Formula & Symmetry & Method & Result \\
\hline
rhombohedral Ta$_{2}$BaAs$_{2}$O$_{11}$ & R$\bar{3}$m, #166 & DFT (PBEsol) & C$_{13}$ 38.55 GPa; C$_{33}$ 96.92 GPa; C$_{44}$ 45.38 GPa; VRH Poisson's ratio 0.253 \\
ScVAu4 & P4/mmm & DFT (PBEsol) & C$_{13}$ 113.0 GPa; C$_{33}$ 281.3 GPa; C$_{44}$ 79.51 GPa; highest spin moment of any atom 1.550 μ_B; VRH Poisson's ratio 0.349 \\
rhombohedral Al$_{2}$InScN$_{4}$ & R$\bar{3}$m, #166 & DFT (PBEsol) & C$_{13}$ 94.08 GPa; C$_{33}$ 492.1 GPa; C$_{44}$ 134.2 GPa; VRH Poisson's ratio 0.232 \\
tetragonal Zn$_{2}$CdSTe$_{2}$ & I$\bar{4}$m2, #119 & DFT (PBEsol) & C$_{13}$ 44.46 GPa; C$_{33}$ 70.79 GPa; C$_{44}$ 26.22 GPa; VRH Poisson's ratio 0.329; polycrystalline longitudinal sound velocity 3.830 km s⁻¹; transverse acoustic velocity v$_{T}$ in polycrystalline form 1.934 km s⁻¹ \\